DFT results

DFT-HSE06 predicts that a (010)-oriented surface of monoclinic In$_5$N$_2$AsSb$_2$ [Cm] (d$_{slab}$ = 4.0 Å) has an IP of 5.52 eV.
r2SCAN+D3(BJ) predicts that the (010) surface of KCaBrI2 [P21/m] (9.2 Å film) has an IP of 6.39 eV.
HSE12 predicts that a (010)-oriented surface of monoclinic Cu$_2$CdIn$_2$Se$_5$ [Cm] (d$_{slab}$ = 4.1 Å) has an IP of 5.74 eV.
r2SCAN+D3(BJ) gives the (0001) surface of SnGe [P63/mmc] (14.1 Å film, hydrogen-capped) an IP of 4.52 eV.
HSEsol predicts that a (010)-oriented surface of monoclinic ScBiSe$_3$ [P2$_1$/m] (d$_{slab}$ = 7.9 Å) has an IP of 6.14 eV.
DFT-PBEsol predicts that the (110) surface of Fr2Se [Fm-3m] (11.9 Å film) has an IP of 3.09 eV.
DFT-PBEsol predicts that the (110) surface of Al2SSe2 [Imm2] (10.8 Å film) has an IP of 6.35 eV.
HISS gives a (11-20)-oriented surface of trigonal SrVZnF$_6$ [P312] (d$_{slab}$ = 5.4 Å) an IP of 5.82 eV.
HSEsol gives a (010)-oriented surface of monoclinic Fr$_2$Tl$_3$I$_5$ [C2/m] (d$_{slab}$ = 5.1 Å) an IP of 5.66 eV.
v2-sregTM predicts that a (100)-oriented surface of tetragonal SrRuSb$_2$ [P4/nmm] (d$_{slab}$ = 4.4 Å) has an IP of 4.24 eV.
optPBE-vdW gives a nanosheet of 4H-silver(I) iodide [P6$_3$mc] (2L) an IP of 5.85 eV.
DFT-HSE06 gives a (100)-oriented surface of orthorhombic FrCuO$_2$ [Cmcm] (d$_{slab}$ = 8.2 Å) an IP of 4.81 eV.
BEEF-vdW predicts that a (100)-oriented surface of tetragonal Zr$_2$PtGe$_2$ [P4/mbm] (d$_{slab}$ = 6.5 Å) has an IP of 3.94 eV.
DFT (LDA) gives a nanosheet of ordered GaTe₀.₂₅Se₀.₂₅S₀.₅ [Pm] (thickness 1 layer) (remark: doubtful) an IP of 5.53 eV.
DFT-r2SCAN gives a (100)-oriented surface of orthorhombic sodium trifluorocuprate [Pnma] (d$_{slab}$ = 8.3 Å) an IP of 6.73 eV.
DFT-PBEsol predicts that a (11-20)-oriented surface of rhombohedral CdZn$_2$S$_2$Se [R3m] (d$_{slab}$ = 7.9 Å) has an IP of 5.91 eV.